With DFT (r2SCAN), we obtain for YNi3ZnB [P6/mmm] a plasma energy ħω_p of 3.71 eV, a r.m.s. Fermi speed of 4.34 ×10⁵ m/s, a bulk resistivity × electron mean free path of 17.2 ×10⁻¹⁶ Ω m², a ħω_p,min of 3.12 eV, a ħω_p (max) of 4.68 eV and a resistivity–mean free path product along the best axis of 13.8 ×10⁻¹⁶ Ω m².
Calculations on Sr2NiPd3Ge4 [P-4m2] with DFT (r2SCAN) yield a plasma energy ħω_p of 4.91 eV, a r.m.s. Fermi speed of 6.14 ×10⁵ m/s, a bulk resistivity × electron mean free path of 12.8 ×10⁻¹⁶ Ω m², a ħω_p,min of 2.95 eV, a ħω_p (max) of 5.64 eV and a resistivity–mean free path product along the best axis of 9.55 ×10⁻¹⁶ Ω m².
Calculations on ErPd2Ge [Pnma] with DFT (r2SCAN) yield a plasma energy ħω_p of 2.39 eV, a r.m.s. Fermi speed of 3.68 ×10⁵ m/s, a bulk resistivity × electron mean free path of 34.2 ×10⁻¹⁶ Ω m², a ħω_p,min of 2.03 eV, a ħω_p (max) of 2.87 eV and a resistivity–mean free path product along the best axis of 24.4 ×10⁻¹⁶ Ω m².
Calculations on ScIrGaAl4 [P4/mmm, no. 123] with DFT (r2SCAN) yield a plasma energy ħω_p of 4.57 eV, a r.m.s. Fermi speed of 7.32 ×10⁵ m/s, a bulk resistivity × electron mean free path of 17.5 ×10⁻¹⁶ Ω m², a ħω_p,min of 3.50 eV, a ħω_p (max) of 5.03 eV and a resistivity–mean free path product along the best axis of 14.6 ×10⁻¹⁶ Ω m².
With DFT (r2SCAN), we obtain for V2IrC [R-3m, no. 166] a plasma energy ħω_p of 5.28 eV, a r.m.s. Fermi speed of 3.95 ×10⁵ m/s, a bulk resistivity × electron mean free path of 7.92 ×10⁻¹⁶ Ω m², a ħω_p,min of 3.01 eV, a ħω_p (max) of 6.10 eV and a resistivity–mean free path product along the best axis of 6.16 ×10⁻¹⁶ Ω m².
Calculations on Zr3Al5 [Cmcm, no. 63] with DFT (r2SCAN) yield a plasma energy ħω_p of 2.99 eV, a r.m.s. Fermi speed of 4.39 ×10⁵ m/s, a bulk resistivity × electron mean free path of 25.5 ×10⁻¹⁶ Ω m², a ħω_p,min of 2.64 eV, a ħω_p (max) of 3.30 eV and a resistivity–mean free path product along the best axis of 22.6 ×10⁻¹⁶ Ω m².
Calculations on Hf2Ru5AlB2 [P4/mbm] with DFT (r2SCAN) yield a plasma energy ħω_p of 3.61 eV, a r.m.s. Fermi speed of 3.46 ×10⁵ m/s, a bulk resistivity × electron mean free path of 15.2 ×10⁻¹⁶ Ω m², a ħω_p,min of 2.66 eV, a ħω_p (max) of 4.99 eV and a resistivity–mean free path product along the best axis of 9.10 ×10⁻¹⁶ Ω m².
Calculations on Ba8AgIn2 [C2/m, no. 12] with DFT (r2SCAN) yield a plasma energy ħω_p of 1.21 eV, a r.m.s. Fermi speed of 1.94 ×10⁵ m/s, a bulk resistivity × electron mean free path of 69.3 ×10⁻¹⁶ Ω m², a ħω_p,min of 0.81 eV, a ħω_p (max) of 1.71 eV and a resistivity–mean free path product along the best axis of 37.3 ×10⁻¹⁶ Ω m².
With DFT (r2SCAN), we obtain for CaRh2Ga2B [P4/mmm] a plasma energy ħω_p of 3.32 eV, a r.m.s. Fermi speed of 3.59 ×10⁵ m/s, a bulk resistivity × electron mean free path of 19.1 ×10⁻¹⁶ Ω m², a ħω_p,min of 2.83 eV, a ħω_p (max) of 3.54 eV and a resistivity–mean free path product along the best axis of 16.6 ×10⁻¹⁶ Ω m².
With DFT (r2SCAN), we obtain for Sc4Cd3Al [P4/mmm] a plasma energy ħω_p of 3.36 eV, a r.m.s. Fermi speed of 3.46 ×10⁵ m/s, a bulk resistivity × electron mean free path of 16.9 ×10⁻¹⁶ Ω m², a ħω_p,min of 2.69 eV, a ħω_p (max) of 3.64 eV and a resistivity–mean free path product along the best axis of 14.2 ×10⁻¹⁶ Ω m².
With r²SCAN+rVV10, we obtain for La6BiAs2Te3 [C2/m, no. 12] a plasma energy ħω_p of 2.73 eV, a r.m.s. Fermi speed of 4.69 ×10⁵ m/s, a bulk resistivity × electron mean free path of 33.1 ×10⁻¹⁶ Ω m², a ħω_p,min of 2.35 eV, a ħω_p (max) of 2.94 eV and a resistivity–mean free path product along the best axis of 29.0 ×10⁻¹⁶ Ω m².
With DFT (r2SCAN), we obtain for La3NiGa3Sn2 [P-62m, no. 189] a plasma energy ħω_p of 2.93 eV, a r.m.s. Fermi speed of 3.62 ×10⁵ m/s, a bulk resistivity × electron mean free path of 22.6 ×10⁻¹⁶ Ω m², a ħω_p,min of 2.87 eV, a ħω_p (max) of 2.95 eV and a resistivity–mean free path product along the best axis of 22.5 ×10⁻¹⁶ Ω m².
With DFT (r2SCAN), we obtain for Sr5Cu2In [I4/mcm, no. 140] a plasma energy ħω_p of 2.02 eV, a r.m.s. Fermi speed of 3.03 ×10⁵ m/s, a bulk resistivity × electron mean free path of 39.1 ×10⁻¹⁶ Ω m², a ħω_p,min of 2.01 eV, a ħω_p (max) of 2.04 eV and a resistivity–mean free path product along the best axis of 38.9 ×10⁻¹⁶ Ω m².
Calculations on NbRhGa [P-62m] with DFT (r2SCAN) yield a plasma energy ħω_p of 3.41 eV, a r.m.s. Fermi speed of 3.55 ×10⁵ m/s, a bulk resistivity × electron mean free path of 17.3 ×10⁻¹⁶ Ω m², a ħω_p,min of 2.57 eV, a ħω_p (max) of 4.65 eV and a resistivity–mean free path product along the best axis of 9.18 ×10⁻¹⁶ Ω m².
With DFT (r2SCAN), we obtain for LaSeS [P4/nmm, no. 129] a plasma energy ħω_p of 5.23 eV, a r.m.s. Fermi speed of 12.5 ×10⁵ m/s, a bulk resistivity × electron mean free path of 23.3 ×10⁻¹⁶ Ω m², a ħω_p,min of 0.52 eV, a ħω_p (max) of 6.39 eV and a resistivity–mean free path product along the best axis of 15.7 ×10⁻¹⁶ Ω m².
With r²SCAN+rVV10, we obtain for Ag2AuTe2 [C2/m, no. 12] a plasma energy ħω_p of 4.55 eV, a r.m.s. Fermi speed of 8.00 ×10⁵ m/s, a bulk resistivity × electron mean free path of 20.6 ×10⁻¹⁶ Ω m², a ħω_p,min of 1.35 eV, a ħω_p (max) of 5.68 eV and a resistivity–mean free path product along the best axis of 14.3 ×10⁻¹⁶ Ω m².